DFT results

Q: What does HISS give for a Si vacancy near the interface of HfO2/SiO2 on Si(110) (6.5 Å into the Si from interface 1, the upper (110) face of Si against SiO2, at a site bonded to 4 Si) (remark: one site in one model; shallow levels aren't counted; a nearby site is lower; a lower state of another sort isn't counted; a broken-symmetry spin state)?
A: The thermodynamically stable charge state with the Fermi level at the Si valence band maximum is 1 e and the stable charge q with the Fermi energy at the bottom of the Si conduction band is -2 e.